First-principles data

Crystal & Case & Method & Remark & IIR per cell (E ⊥ surface) [km/mol] \\
\hline
hydroxylated (101) face of α-cristobalite SiO2 with 4.9 OH nm⁻² present as single silanols & band of the antisymmetric Si-C stretch of CH3 bonded to Si (mixed with the rock of CH3 bonded to Si; one mode per cell) at the reacting site after the step O-H* + SiMe3(NMe2) → O-SiMe3* + HNMe2, supercell cross-section 1.6 nm² & r2SCAN+rVV10 & not checked against measurements; the product may have lower forms; less sure, as it couples to atoms that were held & 0.0 \\